Formula	Symmetry	System	Theory	Result	measured
Ca1 Ga1 Ir1 O6 Sr1	Cm, No. 8	+2% uniaxial strain along [001]	r²SCAN	volume 11.8 Å^3/atom	-
Ag3AsS4	Pmn21	-	HSE	calculated Eg 1.72 eV	-
SrCaInN	Cmcm	-	GGA-PBEsol	calculated Eg 0.00 eV	-
Cu2GaAlSe4	Aem2	-	rev-vdW-DF2	calculated Eg 0.00 eV	CuAl0.5Ga0.5Se2 (alloy): band gap 2.21 eV (single crystal, 10 K, from A exciton series, wavelength-modulated reflectivity)
Co-Ir compound CoIr₃	Pm3̄m, No. 221	-	MS2	N(E) within ~0.2 eV of EF 1.263 states/eV per atom; average electron speed at the Fermi level 4.267 10⁵ m/s	-
lanthanum zinc oxide La₃ZnO	Pm3̄m, No. 221	-	MACE-MPA-0 (machine-learned potential)	volume 25.0 Å^3/atom	-
hafnium zirconium platinum antimonide Hf₃Zr₃PtSb₂	P6̄2m, No. 189	-	mBEEF	volume 21.0 Å^3/atom	-
Mg4IrCu3	P4/mmm	-	HSE	minimum optical phonon frequency ω_min at the Γ point (imaginary modes negative) 32.86 cm-1	-